First-principles data

amorphous B0.5Ti0.5O1.07N0.46 on SiGe3 was studied in dielectric-dependent PBE0 (remark: a learned potential made the glass; this method failed its lab check), where its theoretical Eg (insulator) equals 4.067 eV.

the amorphous Y0.6P0.4O1.9/4H-SiC insulator-semiconductor interface was studied in dielectric-dependent PBE0 (remark: a learned potential made the glass), where its theoretical Eg (insulator) equals 7.459 eV.

amorphous P0.8Ti0.2O2.4 on 4H-SiC was studied in dielectric-dependent PBE0 (remark: a learned potential made the glass), where its theoretical Eg (insulator) equals 6.540 eV.

the amorphous Zn0.8Tm0.2O0.94N0.1/GaN insulator-semiconductor interface was studied in dielectric-dependent PBE0 (remark: a learned potential made the glass; 4f levels left out), where its theoretical Eg (insulator) equals 3.031 eV.

amorphous B0.6Si0.4O1.7 on GaN was studied in dielectric-dependent PBE0 (remark: a learned potential made the glass), where its theoretical Eg (insulator) equals 10.489 eV.

the amorphous Er2Si2O7/4H-SiC insulator-semiconductor interface was studied in dielectric-dependent PBE0 (remark: a learned potential made the glass; 4f levels left out), where its theoretical Eg (insulator) equals 7.301 eV.

amorphous Si0.8B0.2O1.9 on InGaAs2 was studied in dielectric-dependent PBE0 (remark: a learned potential made the glass; this method failed its lab check), where its theoretical Eg (insulator) equals 10.119 eV.

amorphous Ge0.6Al0.4O1.1N0.47 on 4H-SiC was studied in dielectric-dependent PBE0 (remark: a learned potential made the glass), where its theoretical Eg (insulator) equals 5.123 eV.

Within dielectric-dependent PBE0, amorphous AlPO4 on monolayer MoS2 (remark: a learned potential made the glass; this method failed its lab check) is found to have a theoretical Eg (insulator) of 9.065 eV.

the amorphous Sr0.7Ga0.3O1.15/Ge insulator-semiconductor interface was studied in dielectric-dependent PBE0 (remark: a learned potential made the glass; this method failed its lab check), where its theoretical Eg (insulator) equals 4.996 eV.

the amorphous AlLuO3/SiGe insulator-semiconductor interface was studied in dielectric-dependent PBE0 (remark: a learned potential made the glass; this method failed its lab check), where its theoretical Eg (insulator) equals 6.397 eV.

amorphous Zr1O1.45N0.36 on monolayer MoTe2 was studied in dielectric-dependent PBE0 (remark: a learned potential made the glass; this method failed its lab check), where its theoretical Eg (insulator) equals 4.139 eV.